Calculated properties

Calculations on CdAg<sub>2</sub>SiTe<sub>4</sub> (space group I-42m) (temperature: 300) with derived from AMSET without the carriers' screening of phonons (r2SCAN's bands fitted to HSE06's, with spin-orbit coupling), and from the phonons' Boltzmann equation (r2SCAN+rVV10) yield a dimensionless figure of merit at 300 K, optimised over hole concentration, using the computed phonon thermal conductivity of 0.23.
With derived from AMSET without the carriers' screening of phonons (r2SCAN's bands fitted to HSE06's, with spin-orbit coupling), and from the phonons' Boltzmann equation (r2SCAN+rVV10), we obtain for KAg3Sn4Ge3Si3As12 (space group P1) a dimensionless figure of merit at 300 K, optimised over hole concentration, using the computed phonon thermal conductivity of 0.51.
Calculations on Te<sub>8</sub>Se (space group C2) (temperature: 300) with derived from AMSET without the carriers' screening of phonons (r2SCAN's bands fitted to HSE06's, with spin-orbit coupling), and from the phonons' Boltzmann equation (r2SCAN+rVV10) yield a dimensionless figure of merit at 300 K, optimised over hole concentration, using the computed phonon thermal conductivity of 0.26.
With derived from AMSET without the carriers' screening of phonons (r2SCAN's bands fitted to HSE06's, with spin-orbit coupling), and from the phonons' Boltzmann equation (r2SCAN+rVV10), we obtain for In7GaP8 (space group F-43m) a dimensionless figure of merit at 300 K, optimised over hole concentration, using the computed phonon thermal conductivity of 0.01.